First-principles data

crystal & symmetry & method & magnetization M [μ_B/atom] \\
\hline
Ni2TiSn & Fm-3m & rev-vdW-DF2 & 0.00 \\